Simulation summary

Q: What does r²SCAN give for K2BeF4 [Pnma, #62]?
A: The average second-order on-site IFC of K atoms is 45 N/m, the average second-order on-site IFC of Be atoms is 316 N/m and the average second-order on-site IFC of F atoms is 123 N/m.

Task: estimate the r2SCAN and r2SCAN+rVV10 result for BiGeTe3 [P-31m].
Answer: frequency of the highest polar LO mode 232 cm⁻¹